Relaxed structures from a DFT study of Co(iPr-dad)2 adsorbed on Si-terminated CoSi2(111) precovered with 5.4 Cl per nm²

They can include metastable forms and reference structures, such as a clean host or a free molecule. Learned potentials proposed many of the starting structures, and made any amorphous part.

A slab (C16Cl8Co49H32N4Si96, net moment 0.4 μB), relaxed in rev-vdW-DF2 with the first 72 atoms held:
205
Lattice="13.1029 0 0 -6.5515 11.3475 0 0 0 32.5" pbc="T T F"
Si 4.368 0 6
Si 10.919 0 6
Si 1.092 1.891 6
Si 7.643 1.891 6
Si -2.184 3.783 6
Si 4.368 3.783 6
Si 1.092 5.674 6
Si 7.643 5.674 6
Si -2.184 7.565 6
Si 4.368 7.565 6
Si -5.46 9.456 6
Si 1.092 9.456 6
Co 2.184 0 6.772
Co 8.735 0 6.772
Co -1.092 1.891 6.772
Co 5.46 1.891 6.772
Co 2.184 3.783 6.772
Co 8.735 3.783 6.772
Co -1.092 5.674 6.772
Co 5.459 5.674 6.772
Co -4.368 7.565 6.772
Co 2.184 7.565 6.772
Co -1.092 9.456 6.772
Co 5.459 9.456 6.772
Si 0 0 7.544
Si 6.551 0 7.544
Si 3.276 1.891 7.544
Si 9.827 1.891 7.544
Si 0 3.783 7.544
Si 6.551 3.783 7.544
Si -3.276 5.674 7.544
Si 3.276 5.674 7.544
Si 0 7.565 7.544
Si 6.551 7.565 7.544
Si -3.276 9.456 7.544
Si 3.276 9.456 7.544
Si 2.184 0 9.088
Si 8.735 0 9.088
Si -1.092 1.891 9.088
Si 5.46 1.891 9.088
Si 2.184 3.783 9.088
Si 8.735 3.783 9.088
Si -1.092 5.674 9.088
Si 5.459 5.674 9.088
Si -4.368 7.565 9.088
Si 2.184 7.565 9.088
Si -1.092 9.456 9.088
Si 5.459 9.456 9.088
Co 0 0 9.861
Co 6.551 0 9.861
Co 3.276 1.891 9.861
Co 9.827 1.891 9.861
Co 0 3.783 9.861
Co 6.551 3.783 9.861
Co -3.276 5.674 9.861
Co 3.276 5.674 9.861
Co 0 7.565 9.861
Co 6.551 7.565 9.861
Co -3.276 9.456 9.861
Co 3.276 9.456 9.861
Si 4.368 0 10.633
Si 10.919 0 10.633
Si 1.092 1.891 10.633
Si 7.643 1.891 10.633
Si -2.184 3.783 10.633
Si 4.368 3.783 10.633
Si 1.092 5.674 10.633
Si 7.643 5.674 10.633
Si -2.184 7.565 10.633
Si 4.368 7.565 10.633
Si -5.46 9.456 10.633
Si 1.092 9.456 10.633
Si 0.016 0.004 12.169
Si 6.537 0.013 12.175
Si 3.273 1.881 12.175
Si 9.821 1.9 12.173
Si -0.01 3.77 12.174
Si 6.556 3.784 12.179
Si 3.271 5.676 12.173
Si 9.82 5.66 12.171
Si -0.005 7.558 12.177
Si 6.566 7.566 12.187
Si 3.268 9.441 12.167
Si -3.273 9.474 12.174
Co 4.365 3.79 12.925
Co 1.085 5.67 12.944
Co -2.192 7.561 12.935
Co 1.082 9.449 12.935
Co 4.369 11.338 12.891
Co 4.355 0.004 13.026
Co 1.1 1.877 12.98
Co 7.651 1.907 12.968
Co 10.898 3.78 12.991
Co 7.646 5.656 12.969
Co 4.37 7.558 12.951
Co -5.44 9.485 12.969
Si 12.006 1.878 13.63
Si -4.364 7.565 13.644
Si -1.098 9.448 13.642
Si 5.466 9.455 13.636
Si 2.18 11.343 13.632
Si 5.457 1.91 13.656
Si 2.186 3.779 13.651
Si -1.097 5.67 13.654
Si 5.46 5.671 13.699
Si 2.182 7.56 13.691
Si 2.193 0.016 13.806
Si 8.731 3.79 13.785
Si 4.357 3.797 15.229
Si 4.342 11.301 15.159
Si 1.079 1.895 15.314
Si 7.685 1.888 15.283
Si 10.88 3.793 15.329
Si 1.088 5.671 15.263
Si 7.657 5.664 15.289
Si -2.193 7.575 15.258
Si 4.344 7.572 15.267
Si 1.102 9.445 15.25
Si -5.451 9.515 15.278
Si 4.333 0.022 15.395
Co 5.5 1.907 15.912
Co 11.962 1.877 15.888
Co 2.178 3.786 15.915
Co -1.103 5.674 15.916
Co -4.381 7.604 15.907
Co -1.074 9.463 15.896
Co 5.457 9.465 15.908
Co 2.205 11.311 15.907
Co 5.445 5.691 16.011
Co 2.175 7.562 16.001
Co 2.175 0.037 16.165
Co 8.715 3.807 16.152
Si 12.981 0.024 16.586
Si 9.853 1.777 16.624
Si 6.465 3.803 16.617
Si -0.007 7.566 16.578
Si 6.567 7.581 16.555
Si 6.584 0.007 16.688
Si 3.35 1.983 16.746
Si -0.015 3.766 16.681
Si 3.267 5.669 16.668
Si -3.274 5.769 16.724
Si -3.231 9.426 16.716
Si 3.27 9.445 16.689
Cl 1.038 0.018 18.39
Cl 9.1 2.828 18.381
Cl -0.028 3.755 18.81
Cl -3.1 5.935 18.829
H 6.012 6.509 18.817
Cl 4.295 9.228 18.84
Cl -2.945 9.38 18.806
Cl 0.062 11.322 18.81
Cl 3.581 2.206 18.854
H -0.268 7.301 19.277
H 3.782 4.894 19.42
H 5.739 4.2 19.687
H 1.39 5.803 19.73
C 3.595 5.888 19.838
H 7.4 4.79 19.886
C 5.958 6.382 19.927
C 2.264 6.385 20.035
H 2.853 11.014 19.98
H 7.923 7.23 20.109
H 11.806 0.305 20.213
H 10.774 1.755 20.179
C 6.362 4.935 20.218
N 4.55 6.689 20.246
H 6.626 8.421 20.333
C -0.315 7.435 20.369
H 0.934 9.184 20.441
C 6.927 7.384 20.545
N 2.19 7.561 20.602
H -1.223 8.014 20.581
C 11.025 0.855 20.756
H -0.428 6.442 20.833
C 0.891 8.185 20.913
H 8.304 1.543 21.027
Co 3.921 8.348 20.956
C 3.233 11.327 20.962
H 6.316 4.712 21.297
H 7.005 7.261 21.636
C 8.66 0.732 21.679
H 11.437 1.174 21.726
N 3.632 10.086 21.67
H 7.807 0.071 21.89
H 5.218 6.06 22.435
C 0.769 8.367 22.431
H 8.997 1.185 22.624
N 4.5 7.978 22.708
H -0.133 8.955 22.654
H 2.781 5.884 22.806
H 0.67 7.386 22.922
H 1.639 8.884 22.852
C 3.927 10.186 22.96
C 4.778 6.634 23.258
H 3.833 11.125 23.508
C 4.363 8.996 23.556
C 3.471 5.945 23.658
H 3.676 4.923 24.012
H 6.682 7.232 24.147
C 5.788 6.648 24.407
H 2.974 6.501 24.468
H 6.101 5.615 24.618
H 4.556 8.898 24.624
H 5.361 7.054 25.336

A slab (C16Cl8Co49H32N4Si96), relaxed in rev-vdW-DF2 with the first 72 atoms held:
205
Lattice="13.1029 0 0 -6.5515 11.3475 0 0 0 32.5" pbc="T T F"
Si 4.368 0 6
Si 10.919 0 6
Si 1.092 1.891 6
Si 7.643 1.891 6
Si -2.184 3.783 6
Si 4.368 3.783 6
Si 1.092 5.674 6
Si 7.643 5.674 6
Si -2.184 7.565 6
Si 4.368 7.565 6
Si -5.46 9.456 6
Si 1.092 9.456 6
Co 2.184 0 6.772
Co 8.735 0 6.772
Co -1.092 1.891 6.772
Co 5.46 1.891 6.772
Co 2.184 3.783 6.772
Co 8.735 3.783 6.772
Co -1.092 5.674 6.772
Co 5.459 5.674 6.772
Co -4.368 7.565 6.772
Co 2.184 7.565 6.772
Co -1.092 9.456 6.772
Co 5.459 9.456 6.772
Si 0 0 7.544
Si 6.551 0 7.544
Si 3.276 1.891 7.544
Si 9.827 1.891 7.544
Si 0 3.783 7.544
Si 6.551 3.783 7.544
Si -3.276 5.674 7.544
Si 3.276 5.674 7.544
Si 0 7.565 7.544
Si 6.551 7.565 7.544
Si -3.276 9.456 7.544
Si 3.276 9.456 7.544
Si 2.184 0 9.088
Si 8.735 0 9.088
Si -1.092 1.891 9.088
Si 5.46 1.891 9.088
Si 2.184 3.783 9.088
Si 8.735 3.783 9.088
Si -1.092 5.674 9.088
Si 5.459 5.674 9.088
Si -4.368 7.565 9.088
Si 2.184 7.565 9.088
Si -1.092 9.456 9.088
Si 5.459 9.456 9.088
Co 0 0 9.861
Co 6.551 0 9.861
Co 3.276 1.891 9.861
Co 9.827 1.891 9.861
Co 0 3.783 9.861
Co 6.551 3.783 9.861
Co -3.276 5.674 9.861
Co 3.276 5.674 9.861
Co 0 7.565 9.861
Co 6.551 7.565 9.861
Co -3.276 9.456 9.861
Co 3.276 9.456 9.861
Si 4.368 0 10.633
Si 10.919 0 10.633
Si 1.092 1.891 10.633
Si 7.643 1.891 10.633
Si -2.184 3.783 10.633
Si 4.368 3.783 10.633
Si 1.092 5.674 10.633
Si 7.643 5.674 10.633
Si -2.184 7.565 10.633
Si 4.368 7.565 10.633
Si -5.46 9.456 10.633
Si 1.092 9.456 10.633
Si 0.009 0.015 12.173
Si 6.557 0.009 12.169
Si 3.279 1.913 12.169
Si 9.819 1.884 12.174
Si -0.014 3.783 12.183
Si 6.557 3.783 12.175
Si 3.29 5.688 12.176
Si 9.808 5.66 12.17
Si 0.011 7.551 12.167
Si 6.569 7.559 12.18
Si 3.29 9.447 12.181
Si -3.28 9.459 12.173
Co 4.357 0.006 12.947
Co 10.885 3.781 12.948
Co 1.107 5.663 12.942
Co -2.182 7.552 12.896
Co 1.096 9.454 12.925
Co 4.379 11.337 12.947
Co 1.107 1.907 12.962
Co 7.654 1.903 13.004
Co 4.369 3.813 12.98
Co 7.64 5.655 12.987
Co 4.399 7.566 12.972
Co -5.46 9.476 12.954
Si 5.454 1.902 13.617
Si -1.087 9.454 13.64
Si 2.184 0.016 13.728
Si 12.002 1.898 13.654
Si 2.194 3.796 13.741
Si -1.093 5.665 13.666
Si -4.361 7.565 13.655
Si 2.196 7.562 13.679
Si 5.474 9.463 13.735
Si 2.19 11.339 13.661
Si 8.729 3.775 13.796
Si 5.477 5.678 13.767
Si 1.117 1.936 15.247
Si 1.094 5.669 15.239
Si -2.152 7.572 15.167
Si 1.079 9.43 15.231
Si -5.436 9.502 15.239
Si -2.195 11.295 15.248
Si 4.408 3.82 15.279
Si 10.893 3.801 15.251
Si 7.664 5.649 15.289
Si 4.416 7.593 15.261
Si 4.364 11.343 15.25
Si 7.686 1.905 15.358
Co 5.461 1.837 15.857
Co -1.092 1.914 15.923
Co -4.348 7.573 15.933
Co -1.089 9.429 15.928
Co 2.181 11.318 15.931
Co -1.078 5.695 15.964
Co 2.207 7.552 15.976
Co 2.189 3.766 16.081
Co 5.474 5.654 16.122
Co 5.473 9.448 16.079
Co -4.389 11.338 16.076
Co 8.743 3.783 16.174
Si 3.349 1.889 16.538
Si -0.03 0.084 16.586
Si -0.076 3.788 16.605
Si 3.263 5.722 16.617
Si -3.208 5.777 16.625
Si 6.639 7.586 16.586
Si -3.238 9.387 16.587
Si 3.217 9.437 16.593
Si 9.867 1.806 16.744
Si 0.019 7.572 16.665
Si 0.002 11.3 16.71
Si 6.494 3.66 16.751
Cl 2.686 0.898 18.362
Cl 2.658 4.556 18.393
Cl 9.232 4.681 18.386
Cl 5.913 6.602 18.384
Cl 6.02 10.298 18.383
Cl 9.934 1.48 18.844
Cl 6.191 3.307 18.82
H -1.982 7.018 18.895
Cl -0.084 11.135 18.888
H 0.539 6.327 19.07
H -2.916 9.73 19.137
H 2.569 7.274 19.214
H -4.001 7.496 19.35
C 0.148 7.273 19.458
C -1.25 7.585 19.477
H 2.97 9.765 19.485
N 0.916 8.137 20.113
H 4.286 8.713 20.066
H -4.999 8.762 20.064
C -2.899 9.234 20.134
C 2.351 7.791 20.169
C -4.046 8.223 20.172
N -1.56 8.615 20.221
C 3.243 9.016 20.244
H 8.456 0.24 20.624
H -4.019 10.847 21.016
H -4.066 7.674 21.127
H -2.258 11.066 21.127
H 2.033 5.905 21.232
Co -0.08 9.363 21.158
H 3.183 9.482 21.235
C -3.068 10.323 21.187
H 3.692 6.542 21.321
C 2.629 6.825 21.325
H 6.3 1.262 21.354
H 7.637 2.425 21.438
C 8.263 0.364 21.697
C 7.241 1.494 21.871
H 10.024 1.582 21.865
H -0.318 6.163 22.019
H -3.08 9.904 22.204
N 1.114 10.441 22.156
H 2.394 7.305 22.287
H -2.254 7.679 22.291
H 3.755 11.242 22.343
C 9.582 0.72 22.386
N -0.574 8.758 22.832
H 7.028 1.656 22.939
C -0.797 6.285 23
H -1.522 5.468 23.133
C -1.508 7.637 23.092
H 9.436 1.01 23.438
C 1.199 10.088 23.432
H -0.023 6.191 23.777
C 0.302 9.073 23.795
H 1.866 10.583 24.14
C -2.248 7.808 24.422
H -3.056 7.065 24.482
H -2.692 8.81 24.502
H 0.302 8.581 24.769
H -1.589 7.65 25.288

A slab (C16Cl8Co49H32N4Si96, net moment 0.4 μB), relaxed in rev-vdW-DF2 with the first 72 atoms held:
205
Lattice="13.1029 0 0 -6.5515 11.3475 0 0 0 32.5" pbc="T T F"
Si 4.368 0 6
Si 10.919 0 6
Si 1.092 1.891 6
Si 7.643 1.891 6
Si -2.184 3.783 6
Si 4.368 3.783 6
Si 1.092 5.674 6
Si 7.643 5.674 6
Si -2.184 7.565 6
Si 4.368 7.565 6
Si -5.46 9.456 6
Si 1.092 9.456 6
Co 2.184 0 6.772
Co 8.735 0 6.772
Co -1.092 1.891 6.772
Co 5.46 1.891 6.772
Co 2.184 3.783 6.772
Co 8.735 3.783 6.772
Co -1.092 5.674 6.772
Co 5.459 5.674 6.772
Co -4.368 7.565 6.772
Co 2.184 7.565 6.772
Co -1.092 9.456 6.772
Co 5.459 9.456 6.772
Si 0 0 7.544
Si 6.551 0 7.544
Si 3.276 1.891 7.544
Si 9.827 1.891 7.544
Si 0 3.783 7.544
Si 6.551 3.783 7.544
Si -3.276 5.674 7.544
Si 3.276 5.674 7.544
Si 0 7.565 7.544
Si 6.551 7.565 7.544
Si -3.276 9.456 7.544
Si 3.276 9.456 7.544
Si 2.184 0 9.088
Si 8.735 0 9.088
Si -1.092 1.891 9.088
Si 5.46 1.891 9.088
Si 2.184 3.783 9.088
Si 8.735 3.783 9.088
Si -1.092 5.674 9.088
Si 5.459 5.674 9.088
Si -4.368 7.565 9.088
Si 2.184 7.565 9.088
Si -1.092 9.456 9.088
Si 5.459 9.456 9.088
Co 0 0 9.861
Co 6.551 0 9.861
Co 3.276 1.891 9.861
Co 9.827 1.891 9.861
Co 0 3.783 9.861
Co 6.551 3.783 9.861
Co -3.276 5.674 9.861
Co 3.276 5.674 9.861
Co 0 7.565 9.861
Co 6.551 7.565 9.861
Co -3.276 9.456 9.861
Co 3.276 9.456 9.861
Si 4.368 0 10.633
Si 10.919 0 10.633
Si 1.092 1.891 10.633
Si 7.643 1.891 10.633
Si -2.184 3.783 10.633
Si 4.368 3.783 10.633
Si 1.092 5.674 10.633
Si 7.643 5.674 10.633
Si -2.184 7.565 10.633
Si 4.368 7.565 10.633
Si -5.46 9.456 10.633
Si 1.092 9.456 10.633
Si 0.018 0 12.17
Si 6.543 0.017 12.17
Si 3.274 1.875 12.172
Si 9.83 1.914 12.174
Si -0.008 3.779 12.18
Si 6.549 3.782 12.175
Si 3.254 5.679 12.18
Si 9.825 5.664 12.173
Si -0.008 7.554 12.18
Si 6.563 7.566 12.183
Si 3.277 9.444 12.17
Si -3.273 9.457 12.184
Co 4.359 3.788 12.919
Co 7.645 5.653 12.945
Co 1.091 9.456 12.916
Co 4.374 11.344 12.889
Co 1.105 1.874 12.964
Co 7.654 1.916 12.967
Co -2.193 3.802 12.992
Co 1.066 5.675 12.977
Co -2.184 7.538 12.953
Co 4.369 7.56 12.951
Co -5.452 9.476 12.97
Co -2.19 11.344 13.007
Si 8.732 0.004 13.623
Si -1.089 1.889 13.634
Si 5.455 1.904 13.65
Si -1.09 9.442 13.636
Si 2.182 3.774 13.656
Si 5.452 5.673 13.689
Si 2.178 7.563 13.694
Si 8.732 7.565 13.67
Si 5.462 9.456 13.668
Si 2.198 -0.001 13.796
Si 8.74 3.798 13.777
Si -1.091 5.666 13.786
Si 4.346 11.325 15.148
Si 4.379 3.79 15.222
Si 7.61 5.67 15.236
Si 1.113 9.465 15.216
Si 1.098 1.882 15.286
Si 7.69 1.921 15.28
Si 10.899 3.807 15.307
Si 1.069 5.647 15.304
Si -2.216 7.555 15.259
Si 4.373 7.571 15.269
Si 7.617 9.494 15.286
Si 4.342 -0.001 15.378
Co 8.749 0.006 15.898
Co 5.511 1.892 15.902
Co 11.983 1.896 15.892
Co 2.211 3.767 15.919
Co 8.67 7.599 15.948
Co -1.079 9.433 15.887
Co 5.453 5.687 16.004
Co 2.189 7.553 15.997
Co 5.429 9.486 15.96
Co 2.193 0.002 16.144
Co -1.091 5.664 16.14
Co 8.732 3.843 16.154
Si 12.986 0.047 16.601
Si 9.877 1.803 16.609
Si 6.477 3.8 16.613
Si 0.039 7.623 16.567
Si 3.227 9.474 16.614
Si 3.365 1.951 16.729
Si 0.053 3.71 16.738
Si 3.279 5.662 16.672
Si 9.732 5.799 16.66
Si 6.527 7.567 16.719
Si 0.025 11.324 16.685
Si -3.221 9.387 16.76
Cl 1.213 0.013 18.302
Cl 9.181 2.901 18.376
Cl -2.103 5.805 18.415
Cl 3.69 2.034 18.837
Cl 5.775 8.502 18.837
Cl 0.105 11.251 18.803
Cl 0.288 3.541 18.854
Cl -2.911 9.248 18.854
H 6.898 5.448 18.999
H 0.718 6.972 18.986
H 4.515 4.352 19.3
H 11.368 1.076 19.591
H 2.181 5.397 19.574
H 3.71 10.246 19.611
C 4.379 5.333 19.759
C 3.088 5.936 19.863
H 6.268 3.318 20.004
C 6.742 5.472 20.1
C 0.581 7.171 20.06
H 6.026 11.218 20.105
H -0.28 7.848 20.162
H 1.921 8.834 20.212
N 5.369 6.017 20.279
H 7.752 7.398 20.333
C 11.641 0.363 20.384
H 8.808 5.973 20.367
N 3.085 7.138 20.397
H 8.921 0.763 20.496
H 7.886 3.707 20.611
C 6.836 4.029 20.62
H 0.332 6.219 20.556
C 3.979 10.679 20.59
C 7.831 6.363 20.69
C 1.809 7.834 20.666
Co 4.838 7.763 20.867
C 9.29 -0.001 21.195
H 11.815 0.939 21.307
N 4.48 9.551 21.41
H 1.922 10.636 21.375
H 6.466 3.953 21.654
H 7.821 6.369 21.789
H 9.532 0.5 22.145
C 1.625 7.985 22.18
H 0.733 8.597 22.382
H 6.082 5.634 22.617
H 1.471 6.995 22.635
N 5.385 7.578 22.648
H 2.492 8.458 22.656
C 4.778 9.791 22.679
H 3.627 5.538 22.797
H 4.648 10.777 23.13
C 5.596 6.29 23.344
C 5.236 8.676 23.392
C 4.243 5.665 23.697
H 4.393 4.678 24.159
H 7.439 6.934 24.322
H 3.695 6.304 24.408
H 5.413 8.687 24.468
C 6.514 6.392 24.564
H 6.785 5.378 24.889
H 6.028 6.888 25.416

A slab (C16Cl8Co49H32N4Si96, net moment 1.6 μB), relaxed in rev-vdW-DF2 with the first 72 atoms held:
205
Lattice="13.1029 0 0 -6.5515 11.3475 0 0 0 32.5" pbc="T T F"
Si 4.368 0 6
Si 10.919 0 6
Si 1.092 1.891 6
Si 7.643 1.891 6
Si -2.184 3.783 6
Si 4.368 3.783 6
Si 1.092 5.674 6
Si 7.643 5.674 6
Si -2.184 7.565 6
Si 4.368 7.565 6
Si -5.46 9.456 6
Si 1.092 9.456 6
Co 2.184 0 6.772
Co 8.735 0 6.772
Co -1.092 1.891 6.772
Co 5.46 1.891 6.772
Co 2.184 3.783 6.772
Co 8.735 3.783 6.772
Co -1.092 5.674 6.772
Co 5.459 5.674 6.772
Co -4.368 7.565 6.772
Co 2.184 7.565 6.772
Co -1.092 9.456 6.772
Co 5.459 9.456 6.772
Si 0 0 7.544
Si 6.551 0 7.544
Si 3.276 1.891 7.544
Si 9.827 1.891 7.544
Si 0 3.783 7.544
Si 6.551 3.783 7.544
Si -3.276 5.674 7.544
Si 3.276 5.674 7.544
Si 0 7.565 7.544
Si 6.551 7.565 7.544
Si -3.276 9.456 7.544
Si 3.276 9.456 7.544
Si 2.184 0 9.088
Si 8.735 0 9.088
Si -1.092 1.891 9.088
Si 5.46 1.891 9.088
Si 2.184 3.783 9.088
Si 8.735 3.783 9.088
Si -1.092 5.674 9.088
Si 5.459 5.674 9.088
Si -4.368 7.565 9.088
Si 2.184 7.565 9.088
Si -1.092 9.456 9.088
Si 5.459 9.456 9.088
Co 0 0 9.861
Co 6.551 0 9.861
Co 3.276 1.891 9.861
Co 9.827 1.891 9.861
Co 0 3.783 9.861
Co 6.551 3.783 9.861
Co -3.276 5.674 9.861
Co 3.276 5.674 9.861
Co 0 7.565 9.861
Co 6.551 7.565 9.861
Co -3.276 9.456 9.861
Co 3.276 9.456 9.861
Si 4.368 0 10.633
Si 10.919 0 10.633
Si 1.092 1.891 10.633
Si 7.643 1.891 10.633
Si -2.184 3.783 10.633
Si 4.368 3.783 10.633
Si 1.092 5.674 10.633
Si 7.643 5.674 10.633
Si -2.184 7.565 10.633
Si 4.368 7.565 10.633
Si -5.46 9.456 10.633
Si 1.092 9.456 10.633
Si 0.012 -0.001 12.167
Si 6.533 0.007 12.178
Si 3.277 1.875 12.172
Si 9.834 1.888 12.176
Si -0.002 3.775 12.172
Si 6.557 3.779 12.174
Si -3.266 5.676 12.174
Si 3.277 5.681 12.175
Si -0.008 7.562 12.175
Si 6.556 7.565 12.182
Si 3.249 9.434 12.177
Si -3.285 9.475 12.181
Co 4.368 3.783 12.917
Co 1.092 5.674 12.936
Co 7.652 5.652 12.947
Co -2.178 7.586 12.949
Co 4.374 11.312 12.905
Co 1.102 1.876 12.958
Co 7.657 1.907 12.965
Co 10.909 3.784 12.979
Co 4.368 7.569 12.963
Co 1.056 9.448 12.951
Co -5.473 9.479 12.975
Co -2.191 11.341 13.008
Si 12.011 1.873 13.628
Si -4.365 7.567 13.633
Si 2.175 11.339 13.628
Si 5.458 1.901 13.654
Si 2.189 3.777 13.652
Si -1.09 5.679 13.663
Si 5.462 5.67 13.681
Si 2.175 7.564 13.702
Si 5.45 9.446 13.742
Si 2.191 0.007 13.779
Si 8.747 3.791 13.772
Si -1.101 9.467 13.769
Si 4.368 3.79 15.22
Si 1.1 5.665 15.248
Si 4.363 11.301 15.173
Si 4.355 0.01 15.345
Si 1.09 1.911 15.282
Si 7.69 1.921 15.276
Si -2.199 3.807 15.315
Si 7.674 5.632 15.252
Si -2.201 7.579 15.257
Si 4.372 7.571 15.267
Si 1.057 9.464 15.256
Si 7.564 9.496 15.265
Co 8.758 0.004 15.892
Co 5.505 1.893 15.91
Co 11.984 1.89 15.884
Co 2.192 3.791 15.921
Co -1.098 5.691 15.929
Co 8.679 7.595 15.889
Co 5.462 5.677 15.981
Co 2.192 7.565 16.008
Co 2.185 0.022 16.112
Co -1.075 9.461 16.119
Co 5.421 9.489 16.123
Co 8.746 3.825 16.153
Si 13.015 0.083 16.615
Si 9.878 1.802 16.614
Si 6.481 3.802 16.621
Si 0.042 7.52 16.608
Si 6.577 7.501 16.638
Si -3.343 9.408 16.585
Si 3.176 9.483 16.621
Si 6.633 0.047 16.727
Si 3.35 1.977 16.716
Si 0 3.775 16.706
Si 3.278 5.672 16.678
Si -3.275 5.805 16.745
Cl 1.237 0.003 18.344
Cl 9.179 2.885 18.374
Cl 5.709 8.637 18.382
Cl -2.215 9.431 18.406
Cl 6.845 0.153 18.844
Cl 3.667 2.097 18.826
Cl -0.012 3.717 18.837
Cl -3.092 6.026 18.852
H 6.558 5.87 19.193
H 0.092 7.013 19.179
H 4.093 4.583 19.308
H 1.748 5.629 19.46
H 11.138 1.038 19.594
C 3.928 5.557 19.774
C 2.625 6.133 19.873
H 3.252 10.335 19.864
H 5.68 11.022 19.948
H 5.902 3.629 20.015
H 1.345 8.919 20.241
C 6.291 5.781 20.268
C 0.052 7.202 20.264
C 11.432 0.303 20.358
N 4.891 6.246 20.362
N 2.558 7.269 20.54
H -0.848 7.802 20.452
H 7.531 4.042 20.576
H 8.8 1.062 20.743
C 6.469 4.312 20.663
H -0.071 6.231 20.77
H 8.261 6.451 20.826
H 7.061 7.756 20.786
C 1.272 7.953 20.778
C 3.68 10.796 20.771
C 7.218 6.7 21.058
H 11.836 0.858 21.22
Co 4.28 7.852 21.155
C 9.15 0.295 21.447
N 4.134 9.67 21.618
H 6.153 4.141 21.705
H 1.734 11.033 21.746
H 7.072 6.595 22.143
H 9.543 0.809 22.337
C 1.109 8.24 22.275
H 0.233 8.887 22.429
H 1.992 8.736 22.695
H 2.972 5.579 22.752
H 0.943 7.3 22.821
C 4.54 9.918 22.858
H 5.424 5.698 23.049
N 4.672 7.617 23.003
H 4.599 10.929 23.266
C 4.852 8.774 23.626
C 4.789 6.326 23.695
C 3.41 5.661 23.755
H 3.498 4.651 24.182
H 2.729 6.252 24.386
H 5.188 8.841 24.662
H 6.429 6.877 25.035
C 5.44 6.398 25.074
H 5.573 5.377 25.458
H 4.811 6.943 25.794
